Simulation summary

Crystal  Space group  Case  Method  Result
CoPt$_3$Ni$_4$  Imm2, orthorhombic  -  DFT (PBEsol)  density of states N(E) averaged over approximately E$_F$ ± 0.2 eV 1.324 states/eV per atom; spin polarisation of the electronic states near the Fermi level -59.71 %; largest local magnetic moment (spin contribution) 1.892 μB
BaLa$_2$Ir  R$\bar{3}$m, rhombohedral  (0001)-plane biaxial strain: +1%  DFT (r2SCAN)  density of states N(E) averaged over approximately E$_F$ ± 0.2 eV 0.867 states/eV per atom; strain energy E$_s$ 1.482 meV atom⁻¹; mean in-plane normal stress in the tension-positive convention 0.603 GPa
ZrNbO$_4$  Pmmm, orthorhombic  keeping the ZrTiO$_4$ lattice  DFT (PBEsol)  density of states N(E) averaged over approximately E$_F$ ± 0.4 eV 0.443 states/eV per atom
PbAg$_2$C$_2$O$_6$  P$\bar{3}$, trigonal  -  hybrid DFT (HSE06)  calculated direct band gap 4.482 eV
TiNbSi$_4$  F222, orthorhombic  -1.2% uniaxial strain parallel to [010]  DFT (r2SCAN)  cell volume per atom 14 Å3/atom
Cd$_2$Pb$_2$Se$_3$Te  P3m1, trigonal  -  TASK  harmonic average of the effective mass of holes over crystal directions 0.417 m_0; median energy of optical transitions 5.362 eV
γ-ZrH  P4$_2$/mmc, tetragonal  (001)-plane biaxial strain: +0.8%  PET-MAD-S 1.6 (machine-learned potential)  strain energy E$_s$ 0.684 meV atom⁻¹; mean in-plane normal stress in the tension-positive convention 1.033 GPa
CuAlSSe  Cc  P1 order with 67% unlike pairs  M05  calculated VBM–CBM gap 3.8 eV